formula & space group & theory & result \\
\hline
monoclinic yttrium manganese oxide (YMnO₃) & P2₁/m, #11 & r2SCAN+U & nearest-neighbour Mn–O distance 1.89 Å; nearest-neighbour Y–O distance 2.27 Å \\
monoclinic thallium cerium bromide (Tl₃CeBr₇) & Cm, #8 & r2SCAN+rVV10 & nearest-neighbour Ce–Br distance 2.79 Å; nearest-neighbour Tl–Br distance 3.07 Å \\
tetragonal Rh₃Ir₂Pd intermetallic & P4/mmm, #123 & r²SCAN & nearest-neighbour Rh–Ir distance 2.65 Å; first-neighbor distance r(Pd–Pd) 2.71 Å; first-neighbor distance r(Rh–Rh) 2.71 Å \\
orthorhombic ordered Ba₀.₇₅Sr₀.₂₅Ag & Pmm2, #25 & r²SCAN & first-neighbor distance r(Ag–Ag) 2.93 Å; nearest-neighbour Sr–Ag distance 3.34 Å; nearest-neighbour Ba–Ag distance 3.44 Å \\
FePd5Au6 & Immm & r²SCAN & nearest-neighbour Fe–Pd distance 2.73 Å; nearest-neighbour Pd–Au distance 2.77 Å \\
orthorhombic Yb₂Tl intermetallic & Pnma, #62 & r²SCAN & nearest-neighbour Yb–Tl distance 3.13 Å \\
tetragonal Sr₂PdAu₃Bi₄ intermetallic & P4̄m2, #115 & r2SCAN+rVV10 & nearest-neighbour Au–Bi distance 2.73 Å; nearest-neighbour Pd–Bi distance 2.81 Å; nearest-neighbour Sr–Pd distance 3.61 Å \\
orthorhombic strontium gallium aluminum germanide (Sr₃GaAlGe₂) & Imm2, #44 & r²SCAN & nearest-neighbour Ga–Al distance 2.48 Å; nearest-neighbour Al–Ge distance 2.54 Å; nearest-neighbour Ga–Ge distance 2.56 Å; nearest-neighbour Sr–Ga distance 3.30 Å; nearest-neighbour Sr–Al distance 3.32 Å \\